Simulation summary

| compound | space group | case | lab value | theory | remark | result |
|---|---|---|---|---|---|---|
| CrO12W3 | #1 | p-type transport | - | HSE06 + spin-orbit coupling | - | 900 K Seebeck coefficient when doped to 1e+18 carriers per cubic centimeter 858 μV K⁻¹; 900 K Seebeck coefficient when doped to 1e+19 carriers per cubic centimeter 660 μV K⁻¹; 900 K Seebeck coefficient when doped to 1e+20 carriers per cubic centimeter 462 μV K⁻¹; 900 K Seebeck coefficient when doped to 1e+21 carriers per cubic centimeter 266 μV K⁻¹ |
| BaGe3O9Sn | #188 | p-type transport | - | HSE06 + spin-orbit coupling | - | 900 K Seebeck coefficient when doped to 1e+18 carriers per cubic centimeter 806 μV K⁻¹; 900 K Seebeck coefficient when doped to 1e+19 carriers per cubic centimeter 608 μV K⁻¹; 900 K Seebeck coefficient when doped to 1e+20 carriers per cubic centimeter 410 μV K⁻¹; 900 K Seebeck coefficient when doped to 1e+21 carriers per cubic centimeter 210 μV K⁻¹ |
| C13H14Cl2CoN2 | Imm2 | - | - | r²SCAN+rVV10 and HSE06 | - | highest longitudinal-optic (LO) polar mode frequency 3451 cm^-1 |
| digallium tetrabromide | #52 | - | GaBr2 (phase not stated): density = 3.471 g/cm³ | r²SCAN+rVV10 | - | energy above the convex hull 21 meV atom⁻¹; cohesive energy of the solid 2.82 eV/atom; theoretical density 4.15 g/cm^3 |
| HfO6Si2 | #15 | at 600 K | - | r²SCAN | - | lattice contribution to the thermal conductivity along a within one grain of size 100 nm 3.2 W/mK; lattice thermal conductivity κL of an individual 100 nm crystallite along the b axis 3.2 W/mK; lattice thermal conductivity along the c axis within a single 100 nm grain 5.7 W/mK |
| As2Cs2Rb2Zn | #166 | - | - | r²SCAN+rVV10 | without LO-TO splitting | highest optical phonon frequency at Γ 331 cm^-1 |
| ordered In0.75Al0.25N | #8 | - | - | r²SCAN | - | average linear thermal expansion coefficient at room temperature 4.0 10⁻⁶/K; mean CLTE, 300 K to 1000 K 5.4 10⁻⁶/K; direction-averaged linear thermal expansivity at room temperature from a full quasi-harmonic calculation 4.0 10⁻⁶/K; mode-averaged Grüneisen parameter ⟨γ⟩ at room temperature 0.82; thermal pressure coefficient at room temperature 1.8 MPa/K; ZPE-induced relative change in equilibrium volume 0.65 % of volume |
| Li2O2Pd | #71 | - | - | r²SCAN | - | centre of the most intense infrared absorption band 497 cm^-1; intensity of the strongest IR band 1152 km/mol; infrared intensity sum 2945 km/mol; highest longitudinal-optic (LO) polar mode frequency 675 cm^-1 |
| AgF12V2 | #2 | - | - | r²SCAN+rVV10 | - | energy above the convex hull 0.0 meV atom⁻¹; cohesive energy of the solid 4.21 eV/atom; theoretical density 3.79 g/cm^3 |
| CuF12Pt2 | #2 | - | - | r²SCAN+rVV10 | - | vibrational free energy at 50 K 57 meV atom⁻¹; vibrational free energy at 100 K 55 meV atom⁻¹; vibrational free energy at 200 K 42 meV atom⁻¹; vibrational free energy at 298 K 22 meV atom⁻¹; vibrational free energy at 600 K -78 meV atom⁻¹; vibrational free energy at 1000 K -267 meV atom⁻¹ |
| L12 MnZn3 | #221 | - | - | PBEsol | - | ħω_p for each spin channel 2.6 eV; Fermi-level DOS for each spin direction 0.19 per eV per atom; electron–phonon coupling constant λ for each spin channel 0.17; spin-resolved λtr (either spin channel) 0.19 |
| LiNdO6Ti2 | #26 | - | - | r²SCAN | - | highest longitudinal-optic (LO) polar mode frequency 872 cm^-1 |